Computed values

Q: What does HSE06+BSE give for CdSO₄ in Cmcm?
A: The n at 589 nm including e–h interaction is 1.761.

Q: What does HSE06+BSE give for 3C-SiC (+0.5% (111) biaxial strain)?
A: The n at 589 nm including e–h interaction is 2.761.
In experiments on unstrained SiC (cubic, F-43m), the refractive index is 2.65 (at 589 nm).

Q: What does HSE06+BSE give for Hf3SnO8 in I-42m?
A: The n at 589 nm including e–h interaction is 2.202.

Task: estimate the HSE06+BSE result for AlSiCN in P3m1 ((11-20) biaxial strain, ε∥ = +3%, ε⊥ = 0).
Answer: n at 589 nm including e–h interaction 2.578